Q: What does r2SCAN meta-GGA give for Al diffusion along the Σ17 (410)[001] symmetric tilt grain boundary in fcc Cu (remark: this method missed its lab check)?
A: The Al_Cu–V_Cu pair migration barrier along [001] is 0.74 eV and the barrier to aluminum migration by an interstitial or interstitialcy mechanism along [001] is 0.44 eV.

Task: estimate the RPBE result for Al diffusion along the coincidence interface of Cu(111) with N-terminated WC-type TaN(0001) (lattices matched 4:3 by surface cells, in-plane rotation 30°, TaN lattice strained to fit by -0.6% and -0.6%) (remark: the same calculation in r2SCAN missed its lab check; an idealized interface).
Answer: Al_Cu–V_Cu pair migration barrier along [1̄01] 0.59 eV and Al_Cu–V_Cu pair migration barrier along [12̄1] 0.59 eV